Calculated properties

| compound | symmetry | functional | result |
|---|---|---|---|
| tetragonal BiAlRuO<sub>6</sub> | P4<sub>2</sub>nm | hybrid DFT (HSE06) | theoretical band gap E<sub>g</sub> 1.4 eV |
| Mn4Co8Ge3Si | R-3m | DFT (r2SCAN) | ω<sub>p</sub> 4.45 eV; rms Fermi velocity ⟨v_F²⟩^(1/2) 5.43 ×10⁵ m/s; product of electrical resistivity ρ and carrier mean free path λ 14.3 ×10⁻¹⁶ Ω m²; lowest Drude plasma frequency 4.14 eV; largest intraband plasma frequency 4.59 eV; resistivity–mean free path product along the best axis 13.4 ×10⁻¹⁶ Ω m² |
| La5AuZn4 | P4/mmm | DFT (r2SCAN) | stiffness matrix element C<sub>11</sub> 79.3 GPa; stiffness matrix element C<sub>12</sub> 41.4 GPa; stiffness matrix element C<sub>13</sub> 40.9 GPa; stiffness matrix element C<sub>33</sub> 73.6 GPa; stiffness matrix element C<sub>44</sub> 31.2 GPa; stiffness matrix element C<sub>66</sub> 34.0 GPa |
| orthorhombic WRuPd | Cmcm | DFT (r2SCAN) | Fermi-level density of states 0.74 per eV per atom |
| Cs4CuAgAs2 | C2/m | hybrid DFT (HSE06) | theoretical band gap E<sub>g</sub> 1.6 eV |
| La8PSe4S3 | R-3m | r²SCAN+rVV10 | average atomic basin volume of lanthanum from Bader analysis 23.0 Å3; average atomic basin volume of phosphorus from Bader analysis 31.1 Å3; average atomic basin volume of selenium from Bader analysis 33.0 Å3; average atomic basin volume of sulfur from Bader analysis 28.2 Å3 |
| Li2AgPaCl8 | P-1 | r²SCAN+rVV10 | average atomic basin volume of lithium from Bader analysis 3.7 Å3; average atomic basin volume of silver from Bader analysis 21.2 Å3; average atomic basin volume of protactinium from Bader analysis 17.6 Å3; average atomic basin volume of chlorine from Bader analysis 32.9 Å3 |
| rhombohedral Rb<sub>3</sub>U<sub>3</sub>SnSe<sub>8</sub> | R-3m | r²SCAN+rVV10 | N(E<sub>F</sub>) with SOC 0.31 per eV per atom |
| orthorhombic CuBi | Pmma | r²SCAN+rVV10 | stiffness matrix element C<sub>11</sub> 109 GPa; stiffness matrix element C<sub>12</sub> 70.1 GPa; stiffness matrix element C<sub>13</sub> 20.2 GPa; stiffness matrix element C<sub>22</sub> 110 GPa; stiffness matrix element C<sub>23</sub> 16.8 GPa; stiffness matrix element C<sub>33</sub> 52.8 GPa |
| Hf4ZnSnN2 | P-6m2 | DFT (r2SCAN) | ε<sub>2</sub>^inter(3 eV) 14; ε<sub>2</sub>^inter(5 eV) 5.9 |
| orthorhombic BaLaON | Pmc2<sub>1</sub> | DFT (r2SCAN) | ΔH<sub>f</sub> -2.1 eV/atom |
| tetragonal KSbBr<sub>6</sub> | P4<sub>2</sub>/m | r²SCAN+rVV10 | electron density-of-states effective mass 0.80 m₀; effective density of states in the conduction band at room temperature 1.8e+19 per cm³; energy of the next conduction band above the lowest one 0.23 eV; hole mass 3.6 m₀; valence band DOS mass 4.2 m₀; effective density of states in the valence band at room temperature 2.2e+20 per cm³ |
| monoclinic Ba<sub>3</sub>RhAg | P2<sub>1</sub>/m | DFT (r2SCAN) | ΔH<sub>f</sub> -0.2 eV/atom |
| tetragonal CoPt<sub>5</sub>As | P4/mmm | DFT (r2SCAN) | shear modulus 75.7 GPa; Young's modulus E 203 GPa; Poisson ratio (ν) 0.34; mass density 16.9 g/cm3; bulk modulus of elasticity 216 GPa; A^U 0.41 |
| rhombohedral K<sub>4</sub>Au<sub>3</sub>I | R-3m | DFT (r2SCAN) | average partial charge on potassium by Bader partitioning 0.80 e; average partial charge on gold by Bader partitioning -0.80 e; average partial charge on iodine by Bader partitioning -0.78 e |
| tetragonal PZT 25/75 | I4mm | DFT (r2SCAN) | electron density-of-states effective mass 3.5 m₀; effective density of states in the conduction band at room temperature 1.7e+20 per cm³; energy of the next conduction band above the lowest one 0.54 eV; hole mass 0.59 m₀; valence band DOS mass 1.0 m₀; effective density of states in the valence band at room temperature 2.6e+19 per cm³ |
| rhombohedral Cs<sub>2</sub>CaZn<sub>3</sub>F<sub>12</sub> | R-3m | DFT (r2SCAN) | magnetization 0.080 T; spin polarisation P(E<sub>F</sub>) -100 % |
| Na2ScSbSe4 | P2/m | r²SCAN+rVV10 | mean atomic volume 24 Å^3/atom |
| tetragonal Zr<sub>4</sub>CuAl | I422 | DFT (r2SCAN) | average partial charge on zirconium by Bader partitioning 0.65 e; average partial charge on copper by Bader partitioning -1.80 e; average partial charge on aluminum by Bader partitioning -0.63 e |
| orthorhombic Cs<sub>3</sub>CrSe<sub>4</sub> | Aem2 | r²SCAN+rVV10 | average atomic basin volume of cesium from Bader analysis 39.2 Å3; average atomic basin volume of chromium from Bader analysis 11.6 Å3; average atomic basin volume of selenium from Bader analysis 42.1 Å3 |
| monoclinic KNdSiSe<sub>4</sub> | P2<sub>1</sub> | r²SCAN+rVV10 | principal EFG component V<sub>zz</sub> at the K site 0.84 ×10²¹ V/m²; K quadrupolar asymmetry parameter η<sub>Q</sub> 0.39; absolute value of the nuclear quadrupole coupling constant of potassium 1.22 MHz; max. NQR freq. (K) 0.625 MHz; principal EFG component V<sub>zz</sub> at the Si site -0.89 ×10²¹ V/m²; Si quadrupolar asymmetry parameter η<sub>Q</sub> 0.51 |
| hexagonal YHfB<sub>4</sub> | P6/mmm | DFT (r2SCAN) | principal EFG component V<sub>zz</sub> at the Y site -0.91 ×10²¹ V/m²; Y quadrupolar asymmetry parameter η<sub>Q</sub> 0.00; principal EFG component V<sub>zz</sub> at the Hf site 9.08 ×10²¹ V/m²; Hf quadrupolar asymmetry parameter η<sub>Q</sub> 0.00; absolute value of the nuclear quadrupole coupling constant of hafnium 740 MHz; max. NQR freq. (Hf) 159 MHz |
| rhombohedral Hf<sub>3</sub>Zr<sub>4</sub>TiN<sub>8</sub> | R-3m | DFT (r2SCAN) | 2p-projected electron count per N site in the occupied bands 4.2; N 2p-band center vs. E<sub>F</sub> (occupied states) -5.52 eV |
| cubic V<sub>6</sub>FeCo | Pm-3 | DFT (r2SCAN) | unscreened free-carrier plasma energy ħω_p 3.28 eV; lowest-energy plasmon 11.68 eV; localized surface plasmon resonance quality factor −ε<sub>1</sub>/ε<sub>2</sub> at 633 nm 0.29; solar absorptance of an opaque sample 31 %; luminous transmittance of a 10 nm thick film 11 %; ⟨ε<sub>2</sub>^inter⟩ (800–2500 nm) 75 |